Simulation summary

[r2SCAN+rVV10] MoN2F4 (P-1), external pressure of 4 GPa: lattice parameter along the a axis = 3.245 Å, b = 4.148 Å, c-axis lattice parameter = 6.926 Å, D_calc = 3.598 g/cm3, average nearest-neighbour interatomic distance = 1.682 Å, minimum first-shell coordination distance d_min of N = 1.093 Å
[HSE06] Pd2AuAl (P4/mmm) (remark: without LO-TO splitting): top zone-centre optical mode = 317 cm^-1